First-principles data

DFT (r2SCAN) predicts that the 16 O atoms (those within 4 Å of the defect) at an O vacancy holding one H (charge -1; as H on metal; the missing O was bonded to 1 In, 1 Ga and 1 Zn; nearest metals In at 1.7 Å, Ga at 1.8 Å, Ga at 2.7 Å, Ga at 3.1 Å and In at 3.7 Å) in a-In–Ga–Zn–O with cation ratio In:Ga:Zn = 3:2:1 (remark: not checked against measurements; a learned potential made the glass; metals trap two of the electrons, and in HSE06 such forms are almost never as stable as charge +1; includes a lasting rearrangement of the glass; without the cell's charged background, about 0.2 eV higher per unit of positive charge) has a mean initial-state O 1s binding-energy shift (relative to the same atoms without the defect) of -0.05 eV.